r2SCAN predicts that LaAcCrN4 (P21/m) has a hole mass (along b) of 3.4 m_e, a hole mass (at 4° from a) of 6.2 m_e and a hole mass (at 4° from the normal to the ab plane) of 8.3 m_e.

r2SCAN+rVV10 gives AgRb2AsS4 (P-1) a hole mass (at 10° from b) of 1.3 m_e, a hole mass (at 22° from the normal to the bc plane) of 2.8 m_e and a hole mass (at 3° from the normal to the ab plane) of 11 m_e.

r2SCAN+rVV10 predicts that InMg2Rb2Cl7 (I4/mmm) has a hole mass (in the ab plane) of 1.0 m_e.

r2SCAN+rVV10 gives HgCaI4 (P2/m) a hole mass (along b) of 0.61 m_e, a hole mass (at 22° from the normal to the bc plane) of 2.1 m_e and a hole mass (at 20° from [10−1]) of 3.4 m_e.

r2SCAN+U gives NiCoCrO4 (P4122) a hole mass (in the ab plane) of 2.4 m_e and a hole mass (along c) of 2.3 m_e.

r2SCAN+rVV10 gives UAgBr6 (C2) a hole mass (at 7° from [10−1]) of 4.6 m_e, a hole mass (at 8° from [101]) of 15 m_e and a hole mass (along b) of 42 m_e.

r2SCAN+rVV10 gives C6H10N8S2 (C2/c) a hole mass (at 2° from a) of 1.3 m_e and a hole mass (at 2° from the normal to the ab plane) of 18 m_e.

r2SCAN gives PaMnSe3 (Cmcm) a hole mass (along a) of 0.93 m_e, a hole mass (along b) of 2.2 m_e and a hole mass (along c) of 11 m_e.

r2SCAN predicts that NASICON-type Hf2Na4Ge3O12 has a hole mass (in the ab plane) of 2.2 m_e and a hole mass (along c) of 7.8 m_e.

r2SCAN predicts that IrLiNa2Cl6 (R3) has a hole mass (in the ab plane) of 5.3 m_e and a hole mass (along c) of 7.1 m_e.

r2SCAN predicts that Li3Sc2AlS6 (C2/m) has a hole mass (along b) of 0.65 m_e, a hole mass (along a) of 0.67 m_e and a hole mass (normal to the ab plane) of 3.2 m_e.

r2SCAN+rVV10 gives Cd3PbCl8 (R-3m) a hole mass (in the ab plane) of 2.0 m_e and a hole mass (along c) of 4.3 m_e.